Calculated properties

We ran r²SCAN on an O atom (neighbours Ga at 1.83 Å (which has 4 O), Zn at 1.93 Å (4 O), Zn at 1.98 Å (5 O); 3.64 Å from the defect) at an O vacancy holding one H (charge -1; as H on metal; the missing O was bonded to 1 In, 1 Ga and 1 Zn; nearest metals Ga at 1.4 Å, In at 1.7 Å, Zn at 2.2 Å, Zn at 3.3 Å and In at 3.5 Å) in non-crystalline InGaZnO$_{4}$ (remark: not checked against measurements; a learned potential made the glass; metals trap two of the electrons, and in HSE06 such forms are almost never as stable as charge +1; without the cell's charged background, about 0.2 eV higher per unit of positive charge; with the core hole its sign may differ) and found that its initial-state O 1s core-level binding energy shift relative to the O average in the defect-free film is -0.38 eV and its initial-state ΔBE(O 1s) vs. the same atom without the defect is -0.63 eV.